Calculated properties

Calculations on an O atom (bonded to 3 In; 3.77 Å from the defect) at interstitial H (charge -1; as H on metal; nearest metals In at 1.8 Å, In at 1.8 Å, In at 3.2 Å, In at 3.5 Å and In at 3.6 Å) in amorphous InZnO_x (In/Zn = 2/1) with DFT (r2SCAN) (remark: not checked against measurements; a learned potential made the glass; usually not the lowest form at this charge; includes a lasting rearrangement of the glass; without the cell's charged background, about 0.2 eV higher per unit of positive charge; with the core hole its sign may differ) yield an initial-state chemical shift of the O 1s binding energy from its mean in the defect-free film of -0.17 eV and an initial-state chemical shift of the O 1s XPS binding energy from the same atom's defect-free value of 0.00 eV.
Calculations on the reaction CH3C(C)CH2* → CH3C(C)CH* + H* on Al/Ru-terminated RuAl(110) with r2SCAN+rVV10//rev-vdW-DF2 (remark: not checked against measurements; the slab's lower magnetic state isn't used) yield a surface reaction energy ΔE, each adsorbate in its own cell of -0.19 eV.
With hybrid DFT (HSE06), we obtain for Os substituting for Hf in monoclinic hafnium(IV) oxide [P2$_{1}$/c] (charge +1, spin 3/2, about C1 symmetry, nucleus: O with 1 Os at 1.89 Å and 2 Hf at 2.11 to 2.20 Å, 1.89 Å from the atom with the most spin) an isotropic ¹⁷O hyperfine constant A$_{iso}$ of -5.30 MHz, a ¹⁷O anisotropic HFCC A$_{aniso}$ (A∥ = A$_{iso}$ + 2A_aniso) of 5.63 MHz, a quadrupolar coupling constant χ of oxygen-17 of -4.46 MHz, an electric field gradient asymmetry parameter of 0.29, an atomic spin population (Voronoi partitioning) of 0.190 electrons and a N$_{s}$↑ − N$_{s}$↓ in the atom's PAW sphere of 0.003 electrons.
With DFT (PBEsol), we obtain for Ga-doped tetragonal (P42/nmc) ZrO$_{2}$ with Ga on 6.25% of cation sites and compensating vacancies on 1.56% of O sites (clamped to the polar phase's (001) plane at +1% biaxial strain, in its own lowest orientation, one quasi-random Zr30Ga2O63 cell) (remark: the same calculation in r2SCAN+rVV10 missed its lab check; the tetragonal cell has distorted in this method) an energy relative to the polar orthorhombic Pca2_1 film of -22.7 meV per formula unit.
Calculations on the reaction In(CH3)3(g) → In(CH3)2* + CH3* (dissociative adsorption) at neighbouring atoms of two dimers in one row (bare Si and bare Si) on otherwise H-terminated Si(001)-(2×1) (2.36 nm² cell) with r2SCAN+rVV10 (remark: this method missed its lab check on barriers; a lower path may exist; no saddle was found) yield an activation barrier from the start of the path of 0.00 eV.
Calculations on H$_{2}$ adsorbate on the Si-terminated (011) surface of IrSi (axis setting b < a < c) precovered with 7.6 Si atoms per nm² (1.57 nm² cell) with rev-vdW-DF2 yield an intra-adsorbate H–H bond length of 0.75 Å.
With TASK on r2SCAN geometries, we obtain for BN in the cubic F-43m structure with 3.12% of the N atoms replaced by S (2.7×10²¹ cm⁻³) (periodic array of neutral dopants, at the undoped r2SCAN lattice, no spin-orbit coupling) (remark: not checked against measurements) an average energy above the valence band maximum of the S d level in the conduction band of 7.56 eV, a lower edge of the S d level in the conduction band relative to the VBM of 7.33 eV, a top of the S d states in the conduction band, measured from the valence band maximum of 7.75 eV, a S d-level filling in the conduction band of 0.0 % and a percentage sulfur character of the resonant S d level in the conduction band of 29 %.
With DFT (r2SCAN), we obtain for Pt substituting for Al in 2H-aluminium nitride (net spin 1 μB at charge +2 and 2 μB at charge +1) (remark: such barriers missed their lab check, and real ones can be far lower) a classical hole trapping barrier from configuration-coordinate potential energy curves, defect charge +1 before capture of 0.04 eV and a hole capture barrier from Marcus theory (initial charge state +1) of 0.04 eV.
With TASK, we obtain for near-interfacial V_O defect with one S atom added, a-HfO$_{2}$ on a-In$_{2}$O$_{3}$ (5.4 Å into the amorphous HfO2 from interface 1) (remark: one site in one model; a metastable level in HSE06; the defect moves or rebonds away from this site; a nearby site is lower; a lower state of another sort isn't counted; includes a wider rearrangement of the stack; an unsure charge correction; its depth differs with its charge; the same calculation in HSE06 missed its lab check) a +5/+4 CTL referenced to the VBM of amorphous In$_{2}$O$_{3}$ of 0.62 eV.
Calculations on the reaction ZrBr2* + F* + HBr(g) → ZrBr3* + HF(g) at a top Zr atom (originally bonded to 6 F) on amorphous ZrF4 (1.39 nm² cell) with ωB97M-V//r2SCAN+rVV10 (remark: not checked against measurements; a state may be metastable; one site of one small amorphous model) yield an energy change on ligand uptake of 0.88 eV.
With DFT (r2SCAN), we obtain for AlSb:Be (F-43m, N_Be = 5.4×10²⁰ cm⁻³, 3.12% of Al sites) (periodic array of neutral dopants, at the undoped r2SCAN+rVV10 lattice, no spin-orbit coupling) (remark: not checked against measurements) an E$_{V}$ − E$_{F}$ of 0.173 eV and an E$_{C}$ − E$_{F}$ of 1.624 eV.
Calculations on the dissociation of adsorbed Si$_{2}$H$_{6}$ into adsorbed SiH$_{3}$SiH$_{2}$ and H on I-covered, Si-terminated tetragonal MoSi$_{2}$(112) (5.6 I nm⁻²) (1.24 nm² cell) with RPBE//rev-vdW-DF2 (remark: the barrier may be far too high, as the path may not begin at the reactant's lowest pose; the surface itself rearranges; the layer rearranges into a higher form than its reference, and a lower one may exist; the search may have missed a lower arrangement of the layer) yield an E$_{a}$,app (from the gas-phase reactant) of 1.91 eV and a ΔΔE_TS (covered − clean, each vs. gas phase) of 1.23 eV.
Calculations on O vacancy in the vicinity of the a-SiO$_{2}$/a-HfO$_{2}$ interface (0.6 Å into the amorphous HfO2 from interface 2, total charge 0, reaction: the O vacancy + H2 → 2 H on its cations) with DFT (r2SCAN) (remark: one path at one site in one model; not checked against measurements) yield an E$_{a}$ (forward) of 0.37 eV, a reverse reaction barrier of 2.08 eV and a reaction energy ΔE$_{r}$ (E$_{FS}$ − E$_{IS}$) of -1.71 eV.
Calculations on an N dangling bond (backed by two Ga and one Al) with added F near the interface of SiO2 on the polar faces of Al0.25Ga0.75N (1.1 Å into the Al0.25Ga0.75N from interface 2, the N face, (000-1), of Al0.25Ga0.75N against SiO2) with hybrid DFT (HSE06) (remark: one site in one model) yield a net spin moment of the cell at charge 0 of 0.00 μ_B, a shortest bond length of the F atom, to N, charge state 0 of 1.429 Å and a q$_{IAO}$(F), charge state 0 of -0.19 e.
Calculations on Ca diffusion along the Σ11 (113)[1-10] symmetric tilt grain boundary in fcc Rh with DFT (PBEsol) (remark: the same calculation in r2SCAN missed its lab check) yield a segregation energy referenced to the solute's lowest-energy site in bulk Rh (negative values favor segregation) of -0.61 eV.
Calculations on an isolated Rh adatom at a close-packed step edge of Au(100) with transition-state theory on RPBE with r2SCAN+rVV10's prefactor (remark: the same calculation in r2SCAN+rVV10 missed its lab check on barriers; the adatom is metastable, as it's lower once it enters or rearranges the surface; functionals disagree on its spin) yield a Γ$_{edge}$ per path for hops along the step foot at 25 °C of 910 s⁻¹, a Γ$_{edge}$ per path for hops along the step foot at 100 °C of 79000 s⁻¹, a Γ$_{edge}$ per path for hops along the step foot at 250 °C of 1.3e+07 s⁻¹ and a Γ$_{edge}$ per path for hops along the step foot at 400 °C of 2.1e+08 s⁻¹.
Calculations on B on Mg's site next to F on O's site in MgO [Fm-3m] (charge 0, Cs symmetry, atom: the defect's B, with 2 O and 3 Mg as neighbours) with DFT (r2SCAN) yield a largest eigenvalue of the on-site force-constant matrix (all other atoms held fixed) of 28.6 eV/Å², a middle eigenvalue of the on-site force-constant matrix with all other atoms held fixed of 16.6 eV/Å² and a self-force constant along the softest principal axis with the rest of the lattice frozen of 7.81 eV/Å².
Calculations on the Si–N scission reaction between F⁻ and a water-solvated silicon nitride cluster (Si(NH$_{2}$)$_{2}$(OH)-NHSiH$_{3}$) (2 further explicit waters, etchant at 1 mol/L, an alternative to the lowest path found, associative path) with DLPNO-CCSD(T)/CBS//B3LYP-D4 plus ωB97M-V/SMD solvation (remark: this method missed its lab check; ωB97M-V's Si-N barriers are far below those from measured etch rates) yield a Gibbs free energy barrier at 25 °C (largest rise from the reactants or any preceding minimum) of 64.6 kJ mol⁻¹.
With rev-vdW-DF2, we obtain for Sc in place of one Al atom 5.3 Å below the Al-terminated Al3Ta(110) surface a h_Sc above the clean-surface top atomic plane of -5.28 Å, an off-site displacement of Sc of 0.06 Å, a distance from the scandium atom to its nearest aluminum neighbor of 2.76 Å, a distance from the scandium atom to its nearest tantalum neighbor of 2.89 Å, a Bader charge on Sc of 1.18 e and a maximal displacement magnitude among host atoms of 0.12 Å.
With PBEsol ΔSCF on r2SCAN+rVV10 geometries, we obtain for a surface Zr atom (bonded to 6 O, and to Cl of the adsorbate; 1.1 Å below the adsorbate-free surface's top heavy atom) beside reacted SiMe3Cl (split into C3H9Si (on O) and Cl (on Zr)) on hydroxylated monoclinic ZrO2(001), with 7.5 bridging OH per nm² (coverage 0.93 per nm²) (remark: its lab check passed, but had no case like this; other products may be lower; less sure for a transition metal in a compound) a ΔE$_{B}$(Zr 3d5/2) relative to the substrate line of -0.11 eV.
Calculations on Gd-substituted m-phase Hf$_{0.75}$Zr$_{0.25}$O$_{2}$ (P21/c) with a Gd cation fraction of 6.25% and a compensating O-vacancy fraction of 1.56% (stress-free, one quasi-random Hf23Zr7Gd2O63 cell) with r2SCAN+rVV10 (remark: not checked against measurements) yield a shortest axis of the pseudocubic unit cell of 5.142 Å, a middle pseudocubic lattice parameter of 5.202 Å and a pseudocubic long-axis length of 5.306 Å.
Calculations on SiH$_{3}$CH$_{3}$ adsorbed on the CH$_{3}$-precovered Si-terminated NiSi$_{2}$(111) surface (5.2 CH$_{3}$/nm²) (1.15 nm² cell) with optB88-vdW//rev-vdW-DF2 (remark: the same calculation in rev-vdW-DF2 missed its lab check on clean surfaces) yield an adsorption energy, with more negative values meaning stronger binding of -0.37 eV and a change in adsorption energy relative to the clean surface (positive = weaker binding) of -0.03 eV.
With r2SCAN+rVV10//rev-vdW-DF2, we obtain for the reaction N2O* → NO* + N* on Ru(0001) precovered with 2.5 acac per nm² (1.59 nm² cell, acac: acetylacetonate) (remark: the same calculation in rev-vdW-DF2 missed its lab check on clean surfaces' barriers) an intrinsic activation energy of the surface step, from the adsorbed reactant of 0.36 eV, a transition-state energy relative to the separately adsorbed products of 2.00 eV and an E$_{a}$,app (from the gas-phase reactant) of -1.30 eV.
With DFT (r2SCAN), we obtain for GaP (F-43m) with Sn on 1.56% of the Ga sites (3.9×10²⁰ cm⁻³) (periodic array of neutral dopants, at the undoped r2SCAN lattice) (remark: not checked against measurements) a SOC-induced change in E$_{F}$ − E$_{CBM}$ (undoped host, rigid-band approximation, same electron concentration) of 0.000 eV.